First-principles data

## AgInTiS3 in Cmcm
PET-MAD-S 1.6 (machine-learned potential) results
energy of formation: -0.95 eV/atom

## ZnSnWO6 in P-31c
mTASK results
mean electron mass: 1.22 m_e

## Sc2MnTeO8 in Cmmm, neutral antisite manganese on the scandium sublattice, 24-site supercell
DD-PBE0 results
theoretical widest gap near the Fermi level: 1.330 eV
theoretical gap between filled and empty levels: 1.330 eV
net spin moment of the cell: 10 μB
largest spin moment on one atom: 3.355 μB

## Sn2HgBi2 in P-1, (100) surface, 17.6 Å thin film
hybrid DFT (HSE06) results
work function: 4.10 eV